Calculated properties

Task: estimate the r²SCAN+rVV10 result for a neutral Ti-on-Al antisite in trigonal titanium aluminum nitride (Ti6Al2N) (P-3m1) (27-atom supercell, elemental reference states).
Answer: ΔEf 1.5 eV